Simulation summary

crystal  case  functional  remark  vacuum level (VL) offset of the +P face with respect to the −P face [eV]
substrate-free HfO2 film with a thickness of 8 cation layers, cut parallel to the (011) plane of the polar Pca21 crystal  polar axis c, with 1 × (O²⁻ added on the positive face and O²⁻ taken off on the negative face) per 37 Å² cell  PBEsol on r2SCAN+rVV10 geometries  not checked against measurements; it may have no barrier to the lower form; only metastable  1.53